Computed values

MoGeSi in I4mm, Pb substituting for Ge, 1 in 9; DFT (LDA); near-Fermi-level density of states (DOS, window half-width ≈ 0.4 eV) 0.214 states/eV per atom
Ba2 Nb1 O6 Zr1 in P4/mmm; DFT-PBEsol; near-Fermi-level density of states (DOS, window half-width ≈ 0.4 eV) 0.201 states/eV per atom
TaNb2W3C5 in Cm; DFT-PBEsol; near-Fermi-level density of states (DOS, window half-width ≈ 0.4 eV) 0.386 states/eV per atom; ΔH_mix relative to Nb3W3C5 (Cm) and Ta3W3C5 (Cm) -4.437 meV per atom
Ge3 Ta5 in Fmmm, neutral germanium vacancy (V(Ge)) (9-fold site), 32 atoms per supercell; DFT-PBE (remark: doubtful: the average over energy may be far from the value at the Fermi level itself, and can even change the other way); near-Fermi-level density of states (DOS, window half-width ≈ 0.4 eV) 0.367 states/eV per atom
NbMoS2Se2 in P-6m2, neutral Mo vacancy, 24-atom cell; r²SCAN+D3(BJ); near-Fermi-level density of states (DOS, window half-width ≈ 0.4 eV) 0.665 states/eV per atom
NbMoSSe3 in P3m1, neutral S vacancy, 24-atom cell; GFN1-xTB (tight binding) (remark: doubtful: the average over energy may be far from the value at the Fermi level itself, and can even change the other way); near-Fermi-level density of states (DOS, window half-width ≈ 0.4 eV) 0.672 states/eV per atom
Ge1 Sn1 in P-3m1, neutral tin vacancy (V(Sn)) (next to 4 Ge), 32 atoms per supercell; DFT-r2SCAN; near-Fermi-level density of states (DOS, window half-width ≈ 0.4 eV) 0.159 states/eV per atom
C1 Hf1 N1 Zr1 in P3m1, selenium dopant on a nitrogen site (Se(N)), site fraction 1/9; DFT-PBE; near-Fermi-level density of states (DOS, window half-width ≈ 0.4 eV) 0.315 states/eV per atom
Ir1 Th1 in Cmcm; DFT-r2SCAN (remark: doubtful: the average over energy may be far from the value at the Fermi level itself, and can even change the other way); near-Fermi-level density of states (DOS, window half-width ≈ 0.4 eV) 0.559 states/eV per atom
C2 Ge1 Pb3 in P3m1; revPBE+D3(BJ); near-Fermi-level density of states (DOS, window half-width ≈ 0.4 eV) 0.207 states/eV per atom
Hg3 Zr1 in Pm-3m, zinc dopant on a zirconium site (Zn(Zr)), site fraction 1/8; DFT-PBEsol; near-Fermi-level density of states (DOS, window half-width ≈ 0.4 eV) 0.657 states/eV per atom
C2 Mo1 Si1 in P3m1; DFT-r2SCAN; near-Fermi-level density of states (DOS, window half-width ≈ 0.4 eV) 0.447 states/eV per atom
Ge1 Pd1 Pt1 Si1 in Pm, neutral germanium vacancy (V(Ge)) (next to 2 Pd, 4 Pt and 2 Si), 32 atoms per supercell; DFT (LDA); near-Fermi-level density of states (DOS, window half-width ≈ 0.4 eV) 0.257 states/eV per atom
Si5C in I-4m2; DFT-PBE; near-Fermi-level density of states (DOS, window half-width ≈ 0.4 eV) 0.078 states/eV per atom
Fe in R-3m, Co substituting for Fe, under +4.5% of biaxial strain in the (111) plane, 11.1% Co; PW91; near-Fermi-level density of states (DOS, window half-width ≈ 0.4 eV) 0.828 states/eV per atom; spin polarization around the Fermi energy 10.85 %; total magnetization of the cell 20.58 Bohr magnetons; largest atomic spin magnetic moment 2.431 Bohr magnetons
Hf1 Sc1 Si1 in P63/mmc, neutral hafnium vacancy (V(Hf)), 36 atoms per supercell; DFT-PBE; near-Fermi-level density of states (DOS, window half-width ≈ 0.4 eV) 0.838 states/eV per atom
Pt1 Se4 Sn1 in P-3m1, bismuth dopant on a selenium site (Bi(Se)) (next to 3 Sn), site fraction 1/16; rSCAN; near-Fermi-level density of states (DOS, window half-width ≈ 0.4 eV) 0.249 states/eV per atom
Cr3Si-type Mo3Si, neutral silicon vacancy (V(Si)), 32 atoms per supercell; DFT-PBE; near-Fermi-level density of states (DOS, window half-width ≈ 0.4 eV) 0.498 states/eV per atom
Ba1 O6 Sb1 Sr1 V1 in Pm; DFT-r2SCAN; near-Fermi-level density of states (DOS, window half-width ≈ 0.4 eV) 0.123 states/eV per atom; spin polarization around the Fermi energy 65.61 %; largest atomic spin magnetic moment 0.677 Bohr magnetons
Ti3CN2 in P-3m1, neutral Ti vacancy (next to 3 C and 3 N), 24-atom cell; DFT-PBE; near-Fermi-level density of states (DOS, window half-width ≈ 0.4 eV) 0.254 states/eV per atom
Ir2 Ti3 W3 in Pmm2, tantalum dopant on a tungsten site (Ta(W)) (site 1 of 2), Ta doping level: 16.7%; DFT-PBEsol; near-Fermi-level density of states (DOS, window half-width ≈ 0.4 eV) 0.707 states/eV per atom
Al2 Rh1 in P4/mmm, neutral rhodium vacancy (V(Rh)), 24 atoms per supercell; DFT-r2SCAN; near-Fermi-level density of states (DOS, window half-width ≈ 0.4 eV) 0.367 states/eV per atom
MoRu2Al in Fm-3m, In substituting for Al, 1 in 8; AM05; near-Fermi-level density of states (DOS, window half-width ≈ 0.4 eV) 0.775 states/eV per atom
Co3NiSi2 in P21/m; revPBE; near-Fermi-level density of states (DOS, window half-width ≈ 0.4 eV) 0.860 states/eV per atom
Ni3S4 in I41/amd, neutral S-on-Ni antisite (4-fold site), 28-atom cell; DFT-PBEsol; near-Fermi-level density of states (DOS, window half-width ≈ 0.4 eV) 0.533 states/eV per atom
Mo1 S1 Te1 in P3m1, bismuth dopant on a sulfur site (Bi(S)) (site 2 of 4), Bi doping level: 25%; rev-vdW-DF2; near-Fermi-level density of states (DOS, window half-width ≈ 0.4 eV) 0.292 states/eV per atom
hexagonal TiB2, neutral titanium vacancy (V(Ti)), 24 atoms per supercell; vdW-DF-C09; near-Fermi-level density of states (DOS, window half-width ≈ 0.4 eV) 0.195 states/eV per atom
C1 Hf1 N2 Ti2 in Imm2, niobium dopant on a titanium site (Nb(Ti)) (site 2 of 2), site fraction 1/10; r²SCAN+rVV10; near-Fermi-level density of states (DOS, window half-width ≈ 0.4 eV) 0.339 states/eV per atom
Y2CH2 in P-3m1, silicon dopant on a carbon site (Si(C)), site fraction 1/6; SCAN; near-Fermi-level density of states (DOS, window half-width ≈ 0.4 eV) 0.189 states/eV per atom
N3 Nb3 P1 Ta1 in Pm, oxygen dopant on a nitrogen site (O(N)) (site 2 of 3), site fraction 1/12; DFT-r2SCAN; near-Fermi-level density of states (DOS, window half-width ≈ 0.4 eV) 0.136 states/eV per atom
O1 Sm1 in Fm-3m; DFT-PBE (remark: doubtful); near-Fermi-level density of states (DOS, window half-width ≈ 0.4 eV) 2.421 states/eV per atom; spin polarization around the Fermi energy 93.23 %
Ga1 In2 Sb3 in P3m1, neutral antisite indium on the antimony sublattice (In(Sb)) (next to 4 In), 24 atoms per supercell; PBE+D3; near-Fermi-level density of states (DOS, window half-width ≈ 0.4 eV) 0.200 states/eV per atom